DFT results

SiSn (P3m1), Bi substituting for Sn (site 1 of 4), 1 in 16 / hybrid DFT (HSE06) / computed HOMO-LUMO gap: 0.000 eV
monazite-type lanthanum chromate(V), Cl-for-O substitution (site 1 of 4), 1 in 16 / hybrid DFT (HSE06) / computed HOMO-LUMO gap: 2.019 eV / total magnetization of the cell: 5 Bohr magnetons / largest on-site spin moment: 1.617 Bohr magnetons
In$_4$As$_3$Sb (#121) / N12 / computed HOMO-LUMO gap: 0.019 eV
LiSr$_2$AgO$_4$ (#123), neutral Ag-site vacancy, 32-atom cell / SCAN / computed HOMO-LUMO gap: 0.319 eV
SnGeSi10 (P3m1), As substituting for Si (site 9 of 10), 1 in 40 / BEEF-vdW / computed HOMO-LUMO gap: 0.000 eV
Bi2Sb4Te9 (P3m1), Sn substituting for Sb (site 2 of 4), 1 in 12 / rVV10 / computed HOMO-LUMO gap: 0.000 eV
trititanium aluminide (#194), Fe-for-Ti substitution, 1 in 18 / r2SCAN+rVV10 (remark: doubtful: the moment doesn't fit the electron count, so bands are partly filled on this k-mesh) / computed HOMO-LUMO gap: 0.000 eV
MgCd$_4$S$_2$Te$_3$ (#160) / DFT-PBEsol / computed HOMO-LUMO gap: 0.069 eV